{"formula": "Au5Bi", "sg": "R32", "xc": "DFT (PBE)", "density ρ [g/cm3]": 16.46, "avg. NN distance r_NN [Å]": 2.906, "unit-cell parameter a [Å]": 5.480, "mean Bi-site bond distance (CN = 12) [Å]": 3.084}
{"formula": "orthorhombic GaLuGe", "sg": "Imma", "xc": "DFT (PBE)", "density ρ [g/cm3]": 8.876, "avg. NN distance r_NN [Å]": 2.836, "unit-cell parameter a [Å]": 5.249, "lattice parameter b [Å]": 5.756, "c-axis lattice parameter [Å]": 7.858, "mean Ge-site bond distance (CN = 12) [Å]": 3.004}
{"formula": "trigonal ordered SnS0.5Se1.5", "sg": "P3m1", "xc": "r2SCAN+D3(BJ)", "density ρ [g/cm3]": 5.747, "avg. NN distance r_NN [Å]": 2.724, "unit-cell parameter a [Å]": 3.732, "c-axis lattice parameter [Å]": 12.13, "mean Sn-site bond distance (CN = 6) [Å]": 2.732}
{"formula": "trigonal AlZrN", "sg": "P31m", "xc": "DFT (PBE)", "density ρ [g/cm3]": 5.343, "avg. NN distance r_NN [Å]": 2.129, "unit-cell parameter a [Å]": 5.304, "c-axis lattice parameter [Å]": 5.059, "mean Zr-site bond distance (CN = 3) [Å]": 2.378}
{"formula": "rhombohedral ZnCuSTe", "sg": "R3m", "xc": "DFT (r2SCAN)", "density ρ [g/cm3]": 5.426, "avg. NN distance r_NN [Å]": 2.341, "unit-cell parameter a [Å]": 3.857, "c-axis lattice parameter [Å]": 20.56, "mean Cu-site bond distance (CN = 4) [Å]": 2.458}
{"formula": "Hg3InGa2C3", "sg": "P-62m", "xc": "DFT (PBEsol)", "density ρ [g/cm3]": 9.456, "avg. NN distance r_NN [Å]": 2.144, "unit-cell parameter a [Å]": 6.121, "c-axis lattice parameter [Å]": 4.828, "mean Hg-site bond distance (CN = 18) [Å]": 3.421}
{"formula": "tetragonal MgCd4S3Te2", "sg": "I4mm", "xc": "DFT (LDA)", "density ρ [g/cm3]": 6.176, "avg. NN distance r_NN [Å]": 2.627, "unit-cell parameter a [Å]": 3.940, "c-axis lattice parameter [Å]": 28.59, "mean Mg-site bond distance (CN = 5) [Å]": 2.731}
{"formula": "Ag3Y2In3", "sg": "P-6m2", "xc": "DFT (PBEsol)", "density ρ [g/cm3]": 7.367, "avg. NN distance r_NN [Å]": 2.877, "unit-cell parameter a [Å]": 4.990, "c-axis lattice parameter [Å]": 8.844, "average Ag-site bond length (first coordination sphere) [Å]": 3.155}
{"formula": "zinc selenide (ZnSe)", "case": "(001) plane strained biaxially by +2.4%", "xc": "DFT (PBEsol)", "density ρ [g/cm3]": 5.256, "avg. NN distance r_NN [Å]": 2.457, "minimum first-shell coordination distance d_min of Se [Å]": 2.457, "first-shell Se bond distance (max.) [Å]": 2.457, "strain perpendicular to the (001) plane [%]": -2.934, "expt.": "unstrained ZnSe (F-43m): density = 5.27 g/cm³ (Irtran 4)"}
{"formula": "rhombohedral HfSi2N4", "sg": "R3m", "xc": "DFT (PBEsol)", "density ρ [g/cm3]": 6.781, "avg. NN distance r_NN [Å]": 1.871, "unit-cell parameter a [Å]": 5.757, "c-axis lattice parameter [Å]": 14.88, "average Hf-site bond length (first coordination sphere) [Å]": 2.082}
{"formula": "CsRbMnCl4", "sg": "I4mm", "case": "spins alternating (110) planes", "xc": "DFT (PBE)", "density ρ [g/cm3]": 3.123, "avg. NN distance r_NN [Å]": 2.793}
{"formula": "β-AgLi", "sg": "Pm-3m", "xc": "DFT (PBEsol)", "density ρ [g/cm3]": 6.342, "avg. NN distance r_NN [Å]": 2.693, "unit-cell parameter a [Å]": 3.109, "mean Li-site bond distance (CN = 8) [Å]": 2.693, "expt.": "density = 5.99 g/cm³ (CsCl type), a = 3.174 Å (cubic)"}
{"formula": "tetragonal PtLi2H4", "sg": "I4/mmm", "xc": "DFT (PBEsol)", "density ρ [g/cm3]": 5.484, "avg. NN distance r_NN [Å]": 1.806, "unit-cell parameter a [Å]": 4.746, "c-axis lattice parameter [Å]": 5.727, "mean Li-site bond distance (CN = 8) [Å]": 2.206}
{"formula": "cubic TaK2SbO6", "sg": "Fm-3m", "xc": "DFT (PBEsol)", "density ρ [g/cm3]": 6.281, "avg. NN distance r_NN [Å]": 2.152, "unit-cell parameter a [Å]": 7.960, "mean Sb-site bond distance (CN = 6) [Å]": 1.995}
{"formula": "tetragonal BSbO4", "sg": "I41/amd", "xc": "DFT (PBEsol)", "density ρ [g/cm3]": 5.994, "avg. NN distance r_NN [Å]": 1.579, "unit-cell parameter a [Å]": 6.262, "c-axis lattice parameter [Å]": 5.555, "mean Sb-site bond distance (CN = 8) [Å]": 2.084}
{"formula": "TlPbI3", "sg": "Pm-3m", "xc": "DFT (PBEsol)", "density ρ [g/cm3]": 5.618, "avg. NN distance r_NN [Å]": 3.337, "unit-cell parameter a [Å]": 6.164, "mean Tl-site bond distance (CN = 12) [Å]": 4.358, "expt.": "TlPbI3 (Cmcm): density = 6.6 g/cm³ (measured density)"}